When cubic SrVO3 (Pm-3m) is calculated with Meep, on r2SCAN+U, the ER of the wire-grid polarizer (WGP) at 365 nm is 8.2 dB and the wire-grid polarizer transmittance at 365 nm is 74 %. When Ca (Im-3m) is calculated with Meep, on r2SCAN, the ER of the wire-grid polarizer (WGP) at 365 nm is -0.5 dB and the wire-grid polarizer transmittance at 365 nm is 28 %. We ran Meep, on r2SCAN on Y3InN (Pm-3m, no. 221) and found that its ER of the wire-grid polarizer (WGP) at 365 nm is 20.4 dB and its wire-grid polarizer transmittance at 365 nm is 64 %. We ran Meep, on r2SCAN on Ho6ErS8 (Fm-3m, no. 225) and found that its ER of the wire-grid polarizer (WGP) at 365 nm is 1.8 dB and its wire-grid polarizer transmittance at 365 nm is 89 %.